DFT results

Crystal; Symmetry; System; Method; Remark; Result
β-silicon nitride; -; Os replacing Si, charge +1, spin 1/2, about Cs symmetry, nucleus: Si with 4 N at 1.71 to 1.75 Å, 3.06 Å from the atom with the most spin, mean of 2 alike; HSE06; -; "Voronoi spin population of the atom 0.004 electrons; integrated s spin density inside the atomic PAW sphere -0.001 electrons; Np↑ − Np↓ in the atom's PAW sphere -0.001 electrons; integrated d spin density inside the atomic PAW sphere 0.003 electrons"
aqueous oxidation of the Si-P bond of SiH2(OH)-PH2 (a cluster model of phosphorus-doped silicon) by peracetic acid; -; 3 further explicit waters, etchant at 1 mol/L, a second alternative to the lowest path found, multistep oxidation; ωB97M-V/SMD//B3LYP-D4; this method missed its lab check; ΔG‡ at 25 °C (maximum rise in G from the reactants or any prior minimum) 99.1 kJ mol⁻¹
adsorbate-free Pt(111); -; "C atom (in C11H10Co2O5; bonded to O and Co; C-O 1.14 Å, C-Co 1.72 Å) of the adsorbed product of the step CCTBA → CO* + C11H10Co2O5* (CCTBA dissociates at its Co-C bond), surface coverage 0.94 nm⁻²"; r²SCAN ΔSCF on r²SCAN+rVV10 geometries; "its lab check passed, but had no case like this; the program warned about the relaxation's electronic state; the product may have lower forms"; C 1s binding energy (referenced to the Fermi level, calibrated to one measured line) 286.19 eV
rhombohedral lanthanum aluminate; R-3c; Nb replacing La; r2SCAN; -; "shortest Nb–O bond length, q = +2 2.02 Å; displacement of Nb from the lattice site in charge state +2 0.54 Å; shortest Nb–O bond length, q = +1 2.09 Å; displacement of Nb from the lattice site in charge state +1 0.77 Å; shortest Nb–O bond length, q = 0 2.11 Å; displacement of Nb from the lattice site in charge state 0 0.75 Å"
amorphous Ga-Zn oxide (Ga:Zn = 1:2); -; O atom (of those within 4 Å) whose 1s level changes most at interstitial H (charge -1); r²SCAN ΔSCF; "not checked against measurements; a learned potential made the glass; without the cell's charged background, about 0.2 eV higher per unit of positive charge; some sites include a lasting rearrangement of the glass; most sites probably have a lower form"; "mean O 1s core-level binding-energy shift over 29 sites (relative to the O mean in the defect-free film) -0.29 eV; lowest of 29 site-resolved oxygen 1s binding-energy shifts, with the oxygen mean in the defect-free film taken as zero -1.24 eV; O 1s core-level binding energy shift relative to the O average in the defect-free film (maximum over 29 sites) 0.56 eV; ΔEB(O 1s) averaged over the 6 sites with a first coordination shell of 2 Ga and 1 Zn, measured from the mean O value in the film without defects -0.22 eV; ΔEB(O 1s) averaged over the 8 sites with a first coordination shell of 1 Ga and 2 Zn, measured from the mean O value in the film without defects -0.38 eV; ΔEB(O 1s) averaged over the 6 sites with a first coordination shell of 1 Ga and 3 Zn, measured from the mean O value in the film without defects -0.09 eV"
gas-phase formation of SiClF3 and SiF(CH3)3 from SiF4 and SiCl(CH3)3 via ligand exchange; -; -; transition-state theory with Eckart tunneling on r²SCAN-D4//ωB97X-D3(BJ); not checked against measurements; "log10(k∞/cm³ molecule⁻¹ s⁻¹) at 100 °C -35.6; log10(k∞/cm³ molecule⁻¹ s⁻¹) at 200 °C -31.1; log10(k∞/cm³ molecule⁻¹ s⁻¹) at 300 °C -28.2; log10(k∞/cm³ molecule⁻¹ s⁻¹) at 400 °C -26.1"
NbSi2; P6222; free-standing 0.43 nm thick (10-11) film, 11 atomic layers, both faces Si-terminated and cut 0.67 Å above the next Si layer, 300 K, current along [1-210]; RPBE on rescaled r²SCAN geometries; "not checked against measurements; the relaxation wasn't fully converged; functionals differ widely on its moments; very sensitive to the Fermi level"; "Sharvin conductance per unit width 1.42 G₀/nm; Sharvin conductance per unit cross section GSh/A 0.255 ×10¹⁵ S/m²; per-area ballistic conductance ratio (G/A)/(G/A)_bulk 0.719; bulk-normalized conductivity (CRTA, same τ as bulk) 0.417; majority-spin ballistic conductance fraction G_maj/(G_maj + G_min) 38 %"
Si–N bond cleavage by aqueous H2PO4⁻ in the silicon nitride cluster model Si(OH)F2-NHSiH3; -; 3 extra explicit H2O, [etchant] = 1 M, associative pathway; ωB97M-V/C-PCM//B3LYP-D4; "this method missed its lab check; ωB97M-V's Si-N barriers are far below those from measured etch rates"; "ΔG‡ at 25 °C (maximum rise in G from the reactants or any prior minimum) 26.7 kJ mol⁻¹; log10 of the per-bond transition state theory rate in s⁻¹ at 25 °C in 1 M etchant 8.1"
amorphous indium gallium zinc oxide with an atomic ratio of In:Ga:Zn = 3:2:1; -; O atom (bonded to 1 In and 2 Ga at 1.86 to 2.27 Å), pristine, quenched model 8; LAK on r²SCAN geometries; "such values missed their lab check; a learned potential made the glass"; C_Q (e²qQ/h) of ¹⁷O 4.97 MHz
silicon; -; Zn at a substitutional site paired with interstitial Cu, total magnetic moment 1 μB for q = 0 and 0 μB for q = -1; HSE06; "the carrier changes its orbital on the way; such barriers missed their lab check, and real ones can be far lower"; "ΔEb for electron capture, q = 0 (classical, from potential energy curves along the configuration coordinate) 1.08 eV; Marcus electron-capture barrier, q = 0 0.98 eV; Marcus-theory energy barrier to hole capture, initial charge -1 0.14 eV"
TiClF3···SnCl3F product complex formed by gas-phase ligand exchange between TiF4 and SnCl4; -; singlet state; ωB97X-D3(BJ); -; "relative entropy at 298 K and 1 bar (vs. separated reactants) -139.0 J/(mol K); bond length d_F–Sn of the additional bond between the two reacting species 2.35 Å; order of the additional fluorine-tin bond between the two reacting species from Mayer analysis 0.22; Hirshfeld fragment charge (first reactant) -0.14 e"
non-crystalline In-Zn oxide of metal composition In:Zn = 1:3; -; "O atom (bonded to 1 In and 3 Zn; to 1 In and 2 Zn without the defect; 3.98 Å from the defect) at interstitial H (charge -1; as a hydroxyl; nearest metals Zn at 2.3 Å, Zn at 2.4 Å, Zn at 2.5 Å, Zn at 2.5 Å and Zn at 2.5 Å)"; r2SCAN; "such values missed their lab check; a learned potential made the glass; it may ionize in a larger cell; metals trap two of the electrons, and in HSE06 such forms are almost never as stable as charge +1; the sign means little, as η is near 1"; "C_Q (e²qQ/h) of ¹⁷O 2.05 MHz; asymmetry parameter of the nuclear quadrupole interaction 0.99"
hafnium nitride; Fm-3m; Sc impurity, element-rich limits at μi = μi(pure element) or where a vacancy formation energy reaches zero, other compounds neglected; optB86b-vdW on r²SCAN geometries; the same calculation in r2SCAN missed its lab check; "equilibrium activation energy for diffusion by the Hf vacancy mechanism, relative to its most stable site (Hf-rich limit) 6.36 eV; activation energy for Hf-vacancy-mediated diffusion at equilibrium under N-rich conditions, referenced to the most stable site 4.70 eV"
polar orthorhombic (Pca21) Hf0.5Zr0.5O2 with Ba on 6.25% of the cation sites and W on 6.25% of the cation sites; -; stress-free, one quasi-random Hf14Zr14Ba2W2O64 cell, uniform polarization reversal with oxygen crossing the cation planes, through Pbcm; r²SCAN+rVV10; -; "transition-state cell volume normalized per cation site 33.83 Å^3; calculated band gap (at the transition state) 2.63 eV"
hydroxylated β-Ga2O3(010), with 5.8 terminal OH and 5.8 bridging OH per nm²; -; reaction O-H* + Sn(iPr)(NMe2)3 → O-Sn(iPr)(NMe2)2* + HNMe2 (first ligand exchange), 1.37 nm² cell; r²SCAN+rVV10; "this method missed its lab check on barriers; a lower path may exist"; "activation barrier relative to the adsorbed state 0.16 eV; transition state energy with respect to the isolated reactants -1.30 eV; Ea,rev (from adsorbed products) 0.54 eV; overall activation energy, largest rise from any state to a later one, with desorption included 0.47 eV"
the reaction H2O* → OH* + H* on Ru(10-15) precovered with 5.9 C2H5 per nm²; -; 1.35 nm² cell; rev-vdW-DF2; "this method missed its lab check on clean surfaces' barriers; the layer has a lower arrangement that the search missed; the search may have missed a lower arrangement of the layer"; intrinsic activation energy of the surface step, from the adsorbed reactant 0.62 eV
alpha-alumina; -; C replacing Al paired with Ga replacing Al, charge +3, spin 1, about C1 symmetry, nucleus: O with 4 Al at 1.89 to 2.05 Å, 4.49 Å from the atom with the most spin; r²SCAN on HSE06 geometries; in a test radical the isotropic part was over 25% off the all-electron value; "isotropic hyperfine parameter a for ¹⁷O -21.6 MHz; anisotropic ¹⁷O hyperfine coupling constant b (A∥ = a + 2b) -20.2 MHz"
non-crystalline In-Ga oxide of metal composition In:Ga = 2:1; -; O atom (bonded to 3 Ga at 1.83 to 1.93 Å), pristine, quenched model 3; LAK on r²SCAN geometries; "such values missed their lab check; a learned potential made the glass"; C_Q (e²qQ/h) of ¹⁷O 6.52 MHz
C54-type TiSi2(001), clean and reconstructed, after S adsorption at 3.8 nm⁻²; -; 1.57 nm² surface cell; r²SCAN+rVV10; "a rebuilt layer, which a real surface needn't reach; from a provisional projection"; "mean Ti–S ICOHP for added S bonded to 2 Si and 2 Ti -1.30 eV; ⟨ICOBI⟩_S–Ti bond order for added S with 2 Si and 2 Ti neighbours 0.27; mean ICOHP(S–Si) for added S with 2 Si and 2 Ti neighbours -5.08 eV; average S–Si bond order (ICOBI) for added S coordinated to 2 Si and 2 Ti 0.69"
monoclinic HfO2; P21/c; W on Hf's site next to a vacancy of Hf, net spin 2 μB at charge +2 and 1 μB at charge +1; r2SCAN; "the same atoms are lower as another defect; the pair isn't bound at some charges; the host also self-traps holes; from an extrapolated curve; such barriers missed their lab check, and real ones can be far lower"; "classical hole capture barrier at charge +1 from the configuration coordinate diagram 0.23 eV; Marcus-theory energy barrier to hole capture, initial charge +1 0.24 eV"
hexagonal boron nitride; -; C replacing N paired with Si replacing B, at the measured lattice, charge +1, spin 1/2, about Cs symmetry, nucleus: N with 3 B at 1.43 to 1.46 Å, 2.47 Å from the atom with the most spin, mean of 2 alike; PBEsol on HSE06 geometries; -; "¹⁴N Fermi contact hyperfine constant 2.11 MHz; axial part b of the ¹⁴N hyperfine interaction (A∥ = a_iso + 2b) 2.08 MHz; ¹⁴N NQCC -0.63 MHz; Voronoi spin population of the atom 0.039 electrons"
Gd(Hf) substitutional point defect at the 180° domain wall with (110) wall plane in FE orthorhombic Pca2_1 HfO2; -; tetragonal mode flipped across the wall, polar layers aligned, charge state -1, fractional position (0, 0, 0) in the non-polar parent cell, 1 defect per 73 Å² of wall, O passing through the cation plane as the wall moves; LDA on r²SCAN+rVV10 geometries; "not checked against measurements; depends on the cell's width; uncorrected for its images' field, which can attract the wall"; "maximum cumulative energy rise as the domain wall passes the defect, easier direction 0.322 eV; overall activation energy for the domain wall to cross the defect, harder direction 0.369 eV"
diamond(111), with one H on each top C atom, after adsorbing 13.7 H per nm²; -; 0.88 nm² cell; r²SCAN+rVV10; a rebuilt layer, which a real surface needn't reach; "mean Bader charge before the modification, lifted surface C bonded to 2 H of the added atoms 0.02 e; final mean Bader charge on lifted surface C with 2 bonds to added H 0.06 e; mean interatomic distance r(C–C) in the intact back bonds before the surface is modified, for a lifted surface C that goes on to bind 2 added H 1.532 Å; mean length after the modification step of the back bonds to carbon that remain intact, at a lifted surface carbon atom bonded to 2 of the added hydrogen atoms 1.520 Å"
NH2/H-terminated GaN(10-10) (one NH2 on each surface Ga, one H on each surface N); -; band of the rock of NH2 bonded to Ga (2 modes per cell) at the reacting site before the step N-H* + SiMe3(NMe2) → N-SiMe3* + HNMe2, cell area 1.0 nm²; rev-vdW-DF2; not checked against measurements; infrared band strength per cell for out-of-plane polarisation 0.5 km/mol
perovskite SrZrO3 with 2 Y substituting for Sr and 1 Sr vacancy per 8 formula units; -; configuration: lowest-energy found, stress: none, space group: Pm; r²SCAN+rVV10; not checked against measurements; "O-projected weight of the valence band edge 0.95; Zr contribution to the conduction band minimum 0.81; O contribution to the conduction band minimum 0.09; Sr contribution to the conduction band minimum 0.08"
GeSe glass; -; one N2 molecule, lowest-energy site in one cell, centered 2.87 Å from the nearest atom of the pristine glass, shortest contact N–Ge 3.07 Å; r²SCAN on r²SCAN+rVV10 geometries; "not checked against measurements; a learned potential made the glass"; insertion energy (from the gas phase, negative when bound) 0.50 eV
(Na, B)-codoped w-ZnO with Na on 16.7% and B on 16.7% of cation sites; -; zero stress, single Zn32Na8B8O48 SQS, homogeneous polarization switching via the nonpolar h-BN-like phase; PBEsol; not checked against measurements; "energy difference between the reversed and initial states at fixed dopant positions 7.9 meV per formula unit; half the switched polarization along c 88.7 μC cm⁻²"
individual In atom on the (100) surface of Al; -; -; transition-state theory on PBEsol with r²SCAN+rVV10's prefactor; "the same calculation in r2SCAN+rVV10 missed its lab check on barriers; the prefactor is assumed, and may be tenfold off"; "surface exchange rate per path for the adatom at 25 °C 45000 s⁻¹; surface exchange rate per path for the adatom at 100 °C 1.5e+06 s⁻¹; surface exchange rate per path for the adatom at 250 °C 8.4e+07 s⁻¹; surface exchange rate per path for the adatom at 400 °C 7.8e+08 s⁻¹"
cubic Y2O3; Ia-3; Ca on Y's site next to N on O's site, charge +2, C1 symmetry, local vibrational mode: the only one, mainly a stretch of O-N; RPBE at r²SCAN's lattice; its lab check passed, but had no case like this; ν_harm 1352 cm⁻¹
hydroxylated anatase TiO2(001), with 4.7 terminal OH per nm²; -; "O atom (bonded to C and Si; accepting an H bond from O) of intact adsorbed Si(nPr)(OMe)3, coverage 0.78 per nm²"; PBEsol ΔSCF on r²SCAN+rVV10 geometries; "its lab check passed, but had no case like this; the real surface's full reconstruction is left out"; "O 1s binding energy (referenced to the vacuum level of the adsorbate-free surface, calibrated to one measured line) 537.68 eV; oxygen 1s core-electron binding energy shift (ΔCEBE) from the same level in the substrate 1.99 eV"
a-Si2N2O (1.7 NH2 nm⁻², 3.4 OH nm⁻², 3.4 NH nm⁻²); -; "etch step (*O)SiF3 + HF(g) → *OH + SiF4(g) (HF breaking the last Si-O back bond, with a neighbouring group of the surface as the proton's relay; once the site has reacted with 2 HF; the site also has a dative bond to *NH2), at the Si that loses its 1.77 Å bond, starting from F at 1.64, 1.64, 1.67 Å, N at 1.74 Å and O at 1.77 Å, 1.18 nm² surface cell"; transition-state theory on HSE06-D3(BJ)//r²SCAN+rVV10; "r2SCAN+rVV10 missed its lab check on barriers; a higher saddle may lie on the way; its edge-sharing tetrahedra may be unusually reactive; one patch of a glass that a learned potential made; one site of one small amorphous model; other bonds change too; the reference surface relaxed to a lower form; the surface is metastable, as it has a lower form"; "decadic logarithm of the barrier-crossing frequency per vacant site in s⁻¹ from the gas at 1 Torr and 250 °C -5.1; decadic logarithm of the barrier-crossing frequency per vacant site in s⁻¹ from the gas at 1 Torr and 600 °C -2.1; common logarithm of the rate coefficient in s⁻¹ for crossing the barrier from the adsorbed state at 25 °C -12.2; common logarithm of the rate coefficient in s⁻¹ for crossing the barrier from the adsorbed state at 250 °C -1.7; common logarithm of the rate coefficient in s⁻¹ for crossing the barrier from the adsorbed state at 600 °C 3.8"
non-crystalline Ga-Zn oxide of metal composition Ga:Zn = 5:1; -; "O atom (bonded to 3 Ga; 2.73 Å from the defect) at an O vacancy holding one H (charge +1; as H on metal; the missing O was bonded to 3 Ga; nearest metals Ga at 1.6 Å, Ga at 1.9 Å, Ga at 3.0 Å, Ga at 3.2 Å and Ga at 3.6 Å)"; LAK on r²SCAN geometries; "such values missed their lab check; a learned potential made the glass; includes a lasting rearrangement of the glass"; C_Q (e²qQ/h) of ¹⁷O 5.75 MHz